Calculated properties

[PBEsol] Fe₃Ga, thin film exposing the (101̄0) face, about 13 Å thick, with Ti for the outermost Fe (remark: doubtful): calculated energy gap = 0.0 eV